DFT results

We ran PET-OMat-S (machine-learned potential) on orthorhombic HfIrSi2 (space group Pmn2_1) (remark: without LO-TO splitting) and found that its highest optical phonon frequency at Γ is 371 cm⁻¹. When Fe3PtPd2 (space group P4/mmm) is calculated with PBE (remark: without LO-TO splitting), the highest optical phonon frequency at Γ is 242 cm⁻¹.